Formula & Symmetry & Case & Functional & Result \\
\hline
Ga3Ti2 (110) & P4/m, No. 83 & film thickness 8.8 Å & hybrid DFT (HSE06) & theoretical band gap 0.00 eV \\
ZrCu2S3 & P2_1/m, No. 11 & two-dimensional (2D) nanosheet, thickness of 3 layers & r2SCAN+D3(BJ) & electron affinity (EA) 4.74 eV \\
Rh4ZrLa2Sb3 & P-4m2, No. 115 & neutral vacancy on the rhodium sublattice (site 1 of 3), 30-atom host supercell & DFT (r2SCAN) & density of states within about 0.4 eV of the Fermi energy 0.676 states/eV per atom \\
TiZnGa & - & (11-20) film, about 8 Å thick & DFT (PBEsol) & work function 4.62 eV \\